First-principles data

Q: What does r²SCAN give for the Al2PSb(11-20) surface (space group P3m1) (thickness t = 10.2 Å)?
A: The ionization potential is 5.16 eV.

Q: What does HSE06@PBE give for the LaYO3(010) surface (space group P2_1/m) (thickness t = 7.5 Å)?
A: The ionization potential is 5.35 eV.

Q: What does WC give for the t-HfO2(100) surface (thickness t = 14.4 Å)?
A: The ionization potential is 5.74 eV.

Task: estimate the GGA-PBE result for a 2D sheet of WSe2.
Answer: ionization potential 5.07 eV